Simulation summary

Na2UB2O7 (C2/c) by DFT (r2SCAN) -> volume per atom 12.4 A^3/atom
Na3Mg2PaTe6 (C2/m) by r²SCAN + spin-orbit coupling -> SOC-induced valence-band spin splitting 0.00 meV, VB spin-splitting coefficient α 0.00 eV Å, spin-orbit-induced spin splitting in the conduction band 0.00 meV, CB spin-splitting coefficient α 0.00 eV Å
MoNi4Pt3 (I4/mmm) by DFT (r2SCAN) -> magnetization M 0.00 Bohr magnetons per atom
ThPt2Si2 (P4/nmm) by DFT (r2SCAN) -> ε′(633 nm) 6.0, ε″(633 nm) 19
Ni2Rh (C2/c) by DFT (r2SCAN) -> resistivity × MFP, worst axis 9.20 ×10⁻¹⁶ Ω m², spin polarization of the current 23 %
ZrNiCu4 (F-43m) by DFT (r2SCAN) -> plasma frequency ωp 2.68 eV, rms band velocity at the Fermi level 3.71 ×10⁵ m/s, ρλ 27.2 ×10⁻¹⁶ Ω m²
Pu2TcAu (P4/mmm) by DFT (r2SCAN) -> L* value 81, a* 1, b* (CIELAB color) 0.00, CIE 1976 a,b chroma 1
Sr3CoO5 (I4/mcm) by r²SCAN+U -> in-plane electron effective mass m*ab 41 mₑ
NaGdGeO4 (Pnma) by hybrid DFT (HSE06) -> theoretical smallest direct band-gap energy Eg,dir 5.54 eV
CeCuAsH (P-3m1) by DFT (r2SCAN) -> formation energy from the elements -0.93 eV/atom
Ca4Al6O12(SO4) (I-4) by DFT (r2SCAN) -> conduction-band effective mass 0.52 mₑ
CsCeCl4 (Cmcm) by r²SCAN+U -> energy above the convex hull 53 meV atom⁻¹, volumetric mass density 2.92 g/cm3
AmOS (Cmce) by DFT (r2SCAN) -> volume per atom 17.7 A^3/atom
CaTiN2 (P4/nmm) by DFT (r2SCAN) -> ∂Eg/∂p -6.8 meV/GPa, theoretical band-gap deformation potential dE_g/d ln V 0.96 eV, theoretical volume deformation potential of the minimum direct band gap 0.96 eV, bulk modulus of elasticity 142 GPa
Ba3MnTa2O9 (P-3m1) by hybrid DFT (HSE06) -> theoretical smallest direct band-gap energy Eg,dir 3.64 eV, theoretical Eg^SOC 3.46 eV
GdFe2AsN (Cmcm) by DFT (r2SCAN) -> N_5d(EF) of Gd in states/(eV·Gd atom) 0.21, N_4f(EF) of Gd in states/(eV·Gd atom) 0.037, N_3d(EF) of Fe in states/(eV·Fe atom) 0.51, N_4s(EF) of As in states/(eV·As atom) 0.010, N_4p(EF) of As in states/(eV·As atom) 0.062, N_2p(EF) of N in states/(eV·N atom) 0.071